DFT results

PbLi2GeS4 (I-42m) by HSE06 -> formation energy -0.90 eV per atom
orthorhombic arsenic anhydride by r2SCAN -> formation energy -1.21 eV per atom [observed: formation enthalpy -924.9 kJ/mol]
SrO2 (I4/mmm) by B3LYP -> formation energy -2.05 eV per atom [observed: formation enthalpy -633.4 kJ/mol (298 K)]
3R-copper indium oxide by HSE06+D3 -> formation energy -1.20 eV per atom